At the r2SCAN meta-GGA level, an In atom (neighbours O at 2.04, 2.06, 2.10 and 2.10 Å; nearest metal Zn at 3.03 Å; 4.46 Å from the defect) at an O vacancy (charge +1; the missing O was bonded to 2 In and 1 Ga; nearest metals In at 1.6 Å, Ga at 1.9 Å, Zn at 2.5 Å, In at 2.8 Å and Ga at 3.0 Å) in amorphous InGaZnO4 of low density (4.75 g/cm³) (remark: a learned potential made the glass; this form is never the stable one in HSE06) shows a net s spin on the atom (in its PAW sphere) of 0.003 electrons, a net p spin on the atom (in its PAW sphere) of 0.003 electrons and a net d spin on the atom (in its PAW sphere) of 0.001 electrons.